{"formula": "In3Ga12Al", "sg": "P4/mmm", "xc": "r2SCAN meta-GGA", "electrons per atom (filled shells, In 5s)": 1.2, "band centre from the Fermi level (filled shells, In 5s) [eV]": -4.66, "electrons per atom (filled shells, In 5p)": 1.6, "band centre from the Fermi level (filled shells, In 5p) [eV]": -4.13, "electrons per atom (filled shells, Ga 4s)": 1.2, "band centre from the Fermi level (filled shells, Ga 4s) [eV]": -5.33}
{"formula": "Sr2Mg3Ga", "sg": "R-3m", "xc": "r2SCAN meta-GGA", "electrons per atom (filled shells, Ga 4s)": 1.8, "band centre from the Fermi level (filled shells, Ga 4s) [eV]": -5.73, "electrons per atom (filled shells, Ga 4p)": 3.4, "band centre from the Fermi level (filled shells, Ga 4p) [eV]": -1.64}
{"formula": "Ti2CoNiIr2Ga2", "sg": "P-4m2", "xc": "r2SCAN meta-GGA", "electrons per atom (filled shells, Ti 3d)": 2.9, "band centre from the Fermi level (filled shells, Ti 3d) [eV]": -2.88, "electrons per atom (filled shells, Co 3d)": 7.8, "band centre from the Fermi level (filled shells, Co 3d) [eV]": -2.43, "electrons per atom (filled shells, Ni 3d)": 8.9, "band centre from the Fermi level (filled shells, Ni 3d) [eV]": -2.19}
{"formula": "Ba2Fe5Ge4", "sg": "P-1", "xc": "r2SCAN meta-GGA", "electrons per atom (filled shells, Ge 4p)": 3.6, "band centre from the Fermi level (filled shells, Ge 4p) [eV]": -2.52}
{"formula": "SrRu2Ge3", "sg": "Cmcm", "xc": "r2SCAN meta-GGA", "electrons per atom (filled shells, Ru 4d)": 7.6, "band centre from the Fermi level (filled shells, Ru 4d) [eV]": -2.59, "electrons per atom (filled shells, Ge 4s)": 1.4, "band centre from the Fermi level (filled shells, Ge 4s) [eV]": -9.48, "electrons per atom (filled shells, Ge 4p)": 2.8, "band centre from the Fermi level (filled shells, Ge 4p) [eV]": -3.77}
{"formula": "AmAtF", "sg": "P4/nmm", "xc": "r2SCAN+rVV10", "electrons per atom (filled shells, F 2p)": 5.5, "band centre from the valence band top (filled shells, F 2p) [eV]": -7.56}
{"formula": "V4CuAlC2", "sg": "P-6m2", "xc": "r2SCAN meta-GGA", "electrons per atom (filled shells, V 3d)": 3.9, "band centre from the Fermi level (filled shells, V 3d) [eV]": -2.61, "electrons per atom (filled shells, Cu 3d)": 9.7, "band centre from the Fermi level (filled shells, Cu 3d) [eV]": -3.11, "electrons per atom (filled shells, Al 3p)": 2.3, "band centre from the Fermi level (filled shells, Al 3p) [eV]": -3.52}
{"formula": "CaPd5Ge2", "sg": "Immm", "xc": "r2SCAN meta-GGA", "electrons per atom (filled shells, Pd 4d)": 9.3, "band centre from the Fermi level (filled shells, Pd 4d) [eV]": -3.23, "electrons per atom (filled shells, Ge 4s)": 1.5, "band centre from the Fermi level (filled shells, Ge 4s) [eV]": -9.17, "electrons per atom (filled shells, Ge 4p)": 2.9, "band centre from the Fermi level (filled shells, Ge 4p) [eV]": -3.96}
{"formula": "molybdenum(VI) oxide", "sg": "Cmcm", "xc": "r2SCAN+rVV10", "electrons per atom (filled shells, Mo 4d)": 3.3, "band centre from the valence band top (filled shells, Mo 4d) [eV]": -4.65, "electrons per atom (filled shells, O 2p)": 4.7, "band centre from the valence band top (filled shells, O 2p) [eV]": -2.96}
{"formula": "Rh4Zn2SnSi", "sg": "P4/mmm", "xc": "r2SCAN meta-GGA", "electrons per atom (filled shells, Rh 4d)": 8.6, "band centre from the Fermi level (filled shells, Rh 4d) [eV]": -2.87, "electrons per atom (filled shells, Zn 3d)": 10, "band centre from the Fermi level (filled shells, Zn 3d) [eV]": -7.67, "electrons per atom (filled shells, Sn 5s)": 1.3, "band centre from the Fermi level (filled shells, Sn 5s) [eV]": -8.92}
{"formula": "RbBiH2F8", "sg": "P-1", "xc": "r2SCAN+rVV10", "electrons per atom (filled shells, H 1s)": 0.2, "band centre from the valence band top (filled shells, H 1s) [eV]": -4.90, "electrons per atom (filled shells, F 2p)": 5.6, "band centre from the valence band top (filled shells, F 2p) [eV]": -1.33}
{"formula": "C14H16FeN2O6", "sg": "P2_1/c", "xc": "r2SCAN+rVV10", "electrons per atom (filled shells, C 2p)": 2.4, "band centre from the valence band top (filled shells, C 2p) [eV]": -6.81, "electrons per atom (filled shells, O 2p)": 4.8, "band centre from the valence band top (filled shells, O 2p) [eV]": -6.04}
{"formula": "K2Cu3(SeO3)4", "sg": "P-1", "xc": "r2SCAN+U", "electrons per atom (filled shells, K 3p)": 6.0, "band centre from the valence band top (filled shells, K 3p) [eV]": -11.38, "electrons per atom (filled shells, Cu 3d)": 9.2, "band centre from the valence band top (filled shells, Cu 3d) [eV]": -3.29, "electrons per atom (filled shells, Se 4p)": 2.2, "band centre from the valence band top (filled shells, Se 4p) [eV]": -4.91}
{"formula": "LiFeHP2O7", "sg": "P-1", "xc": "r2SCAN+U", "electrons per atom (filled shells, O 2p)": 4.9, "band centre from the valence band top (filled shells, O 2p) [eV]": -4.90}
{"formula": "CaYIn2Te4", "sg": "P2/m", "xc": "r2SCAN+rVV10", "electrons per atom (filled shells, Y 4d)": 1.9, "electrons per atom (filled shells, In 5s)": 1.7, "band centre from the Fermi level (filled shells, In 5s) [eV]": -3.68, "electrons per atom (filled shells, In 5p)": 1.3, "electrons per atom (filled shells, Te 5s)": 1.7, "band centre from the Fermi level (filled shells, Te 5s) [eV]": -11.06}
{"formula": "C10H10N4O", "sg": "P-1", "xc": "r2SCAN+rVV10", "electrons per atom (filled shells, N 2p)": 3.4, "band centre from the valence band top (filled shells, N 2p) [eV]": -4.39}
{"formula": "Y2MgMnO6", "sg": "P2_1/c", "xc": "r2SCAN+U", "electrons per atom (filled shells, Y 4d)": 1.2, "band centre from the valence band top (filled shells, Y 4d) [eV]": -2.51, "electrons per atom (filled shells, Mn 3d)": 4.8, "band centre from the valence band top (filled shells, Mn 3d) [eV]": -3.48, "electrons per atom (filled shells, O 2p)": 5.0, "band centre from the valence band top (filled shells, O 2p) [eV]": -1.96}
{"formula": "Zr2CoRu", "sg": "P4/mmm", "xc": "r2SCAN meta-GGA", "electrons per atom (filled shells, Zr 4d)": 3.0, "band centre from the Fermi level (filled shells, Zr 4d) [eV]": -2.56, "electrons per atom (filled shells, Co 3d)": 7.7, "band centre from the Fermi level (filled shells, Co 3d) [eV]": -2.39, "electrons per atom (filled shells, Ru 4d)": 7.4, "band centre from the Fermi level (filled shells, Ru 4d) [eV]": -2.68}
{"formula": "Zn3Cr3O8", "sg": "R-3m", "xc": "r2SCAN+U", "electrons per atom (filled shells, Zn 3d)": 9.9, "band centre from the Fermi level (filled shells, Zn 3d) [eV]": -5.21, "electrons per atom (filled shells, Cr 3d)": 4.0, "band centre from the Fermi level (filled shells, Cr 3d) [eV]": -2.64, "electrons per atom (filled shells, O 2p)": 5.1, "band centre from the Fermi level (filled shells, O 2p) [eV]": -3.82}
{"formula": "LuRuB4", "sg": "Pbam", "xc": "r2SCAN meta-GGA", "electrons per atom (filled shells, Lu 5d)": 2.1, "band centre from the Fermi level (filled shells, Lu 5d) [eV]": -4.65, "electrons per atom (filled shells, Lu 4f)": 14, "band centre from the Fermi level (filled shells, Lu 4f) [eV]": -4.67, "electrons per atom (filled shells, Ru 4d)": 7.0, "band centre from the Fermi level (filled shells, Ru 4d) [eV]": -3.50}
{"formula": "Sc4Pd5Zn", "sg": "P4/mmm", "xc": "r2SCAN meta-GGA", "electrons per atom (filled shells, Sc 3d)": 1.7, "band centre from the Fermi level (filled shells, Sc 3d) [eV]": -2.47, "electrons per atom (filled shells, Pd 4d)": 9.3, "band centre from the Fermi level (filled shells, Pd 4d) [eV]": -3.61, "electrons per atom (filled shells, Zn 3d)": 10, "band centre from the Fermi level (filled shells, Zn 3d) [eV]": -7.56}
{"formula": "Pd2AuBi", "sg": "P4/mmm", "xc": "r2SCAN meta-GGA", "electrons per atom (filled shells, Pd 4d)": 9.4, "band centre from the Fermi level (filled shells, Pd 4d) [eV]": -2.58, "electrons per atom (filled shells, Au 5d)": 9.7, "band centre from the Fermi level (filled shells, Au 5d) [eV]": -4.10, "electrons per atom (filled shells, Bi 6s)": 1.8, "band centre from the Fermi level (filled shells, Bi 6s) [eV]": -10.80}
{"formula": "PuO2(NO3)", "sg": "Imm2", "xc": "r2SCAN+rVV10", "electrons per atom (filled shells, O 2p)": 4.2, "band centre from the valence band top (filled shells, O 2p) [eV]": -4.52}
{"formula": "CaIn3Bi4", "sg": "C2/m", "xc": "r2SCAN+rVV10", "electrons per atom (filled shells, In 5s)": 1.6, "band centre from the Fermi level (filled shells, In 5s) [eV]": -4.43, "electrons per atom (filled shells, In 5p)": 1.6, "electrons per atom (filled shells, Bi 6s)": 1.8, "band centre from the Fermi level (filled shells, Bi 6s) [eV]": -10.78, "electrons per atom (filled shells, Bi 6p)": 3.3}